1. In_4 cluster on monolayer MoSe<sub>2</sub>, lowest flat-lying form: r2SCAN+rVV10 shortest In-In distance in the cluster 2.98 Å, shortest adsorbate–Se(surface) distance 2.85 Å, sum of the Bader charges of the cluster atoms 0.63 e, Hirshfeld-partitioned net spin moment on the supported cluster 0.0 μ_B, adhesion energy of the cluster to the support, without cluster relaxation energy (positive = attractive) 1.96 eV